First-principles data

WC run on Hf2Pt2S3Se5, two-dimensional crystal (remark: doubtful) finished: ionization potential = 5.5 eV
GGA-PBEsol run on AgCu2Al4 [R-3m] finished: density of states within about 0.4 eV of the Fermi level = 0.296 states/eV per atom
vdW-DF3-opt2 run on GaAl4AsSb4(11-20) surface [R3m], 4.3 Å film finished: electron affinity = 3.9 eV
MACE-MPA-0 (machine-learned potential) run on YRhPO(100) surface [P4/nmm], 11.7 Å film finished: surface energy = 1.0 J/m²
GGA-PBEsol run on PtNi5(110) surface [P4/mmm], 7.3 Å film finished: surface energy = 2.4 J/m²
HSE06+D3(BJ) run on HfZrSe2Te2 [P-3m1], Bi substituting for Se (next to 3 Hf), 1 in 16 (remark: doubtful: it includes the strain energy of another functional's geometry) finished: substitution energy = 2.8 eV
r2SCAN+D3(BJ)-ATM run on Ba2CaRuO6 [Fm-3m], Cd substituting for Ca, 1 in 4 (remark: not the ground state) finished: substitution energy = 4.5 eV
r2SCAN-L run on CaAlF6(001) surface [Fm-3m], 4.0 Å film finished: work function = 8.8 eV
HSE run on HfTe(11-20) surface [P-6m2], 5.5 Å film finished: theoretical band gap = 0.0 eV
DD-RSH-CAM run on Cd2Zn6S5Se3 [P3m1], neutral Se on the S site (SeS) (site 2 of 5), 48-atom cell finished: theoretical widest gap near the Fermi level = 2.344 eV, theoretical gap between filled and empty levels = 2.344 eV
r²SCAN run on Y6Se2S3 [C2/m], La replacing Y (LaY) (next to 6 S), 1 in 18 finished: lattice constant a = 6.822 Å, lattice constant b = 3.940 Å, lattice constant c = 19.69 Å, mean distance from the doped site to its 6 nearest neighbours = 2.884 Å, change in volume per atom = 1.184 %
WC run on Mg2ZrO4 [C2/m], neutral O vacancy defect (VO) (next to 2 Mg and 2 Zr), 42-atom cell, from the pure elements (remark: doubtful: it includes the strain energy of another functional's geometry) finished: defect formation energy = 6.5 eV
r2SCAN+SOC run on Ta5W(101) surface [P4/mmm], 12.4 Å film (remark: doubtful: it includes the strain energy of another functional's geometry) finished: surface energy = 3.0 J/m²
GGA-PBEsol run on La2AgCu3Al4 [P-4m2], neutral Cu on the Al site (CuAl) (site 3 of 3), 30-atom cell finished: density of states within about 0.4 eV of the Fermi level = 0.645 states/eV per atom
r²SCAN run on Re2Mo3S7Te3 [Cm], neutral S on the Re site (site 1 of 2), 30-atom cell, chemical potentials of the pure elements (remark: doubtful: it includes the strain energy of another functional's geometry) finished: defect formation energy = 2.7 eV
mBEEF run on anti-ThCr2Si2-type La2BiO2, Sc replacing La (ScLa), 1 in 10 (remark: doubtful: it includes the strain energy of another functional's geometry) finished: substitution energy = 0.9 eV